Simulation summary

crystal; space group; theory; remark; result
Ba13Au2; No. 2; r2SCAN; -; average volume per atom 61.2 Å³ per atom
TaCoGa5; P4/mmm; r2SCAN; -; "lightness (L*) 76; colour parameter a* 0.00; CIE b* 0.00; chroma C* 0.00"
MnGaF5; C2/c; r2SCAN+U shifted to the HSE06 gap; -; "refractive index along the c axis at 589 nm 1.46; refractive index for 589 nm light polarised parallel to the b-axis 1.47; index of refraction for 589 nm light polarized perpendicular to the bc-plane 1.48"
ZnSbI; No. 63; HSE06; -; "theoretical min. direct gap 1.20 eV; theoretical band gap including spin-orbit coupling 1.10 eV; theoretical Eg^dir (with SOC) 1.10 eV"
C8H8HgN4S2; No. 43; r2SCAN+rVV10; -; "elastic stiffness constant C44 4.6 GPa; elastic stiffness constant C55 2.8 GPa; elastic stiffness constant C66 6.9 GPa"
LiBS3; No. 62; r2SCAN; -; energy offset between the first and second valence bands 0.10 eV
Co2CrTe6; No. 146; r2SCAN; metallic, and in good metals electrons carry most of the heat; "K/μ 2.23; speed of sound (longitudinal) 3.49 km/s; shear sound velocity 1.85 km/s; average acoustic velocity 2.07 km/s; Debye temperature 215 K; κph,min 0.49 W/m-K"
rocksalt-derived Mg2NbN3; No. 12; r2SCAN shifted to the HSE06 gap; -; "theoretical absorption onset relative to the band gap 1.00 eV; direct absorption edge (α = 10 μm⁻¹) 3.12 eV; α_dir(589 nm) 0.00 per μm; ideal solar conversion efficiency of a 0.5 micron thick PV cell without phonon-assisted absorption 5.5 %"